r2SCAN+U gives Tl₄Ni₇(PO₄)₆ [Cm] an absolute value of the spin moment μS at the Ni site (SOC included) of 1.72 Bohr magnetons.